DFT results

According to r2SCAN+rVV10 with HSE06 band edges, the R-3m RbTbSe2(10-11)/I-42d CuGaSe2(110) interface (remark: 4f levels left out) has a valence-band offset (RbTbSe2 minus CuGaSe2) of -0.266 eV and a conduction-band offset (RbTbSe2 minus CuGaSe2) of 0.909 eV.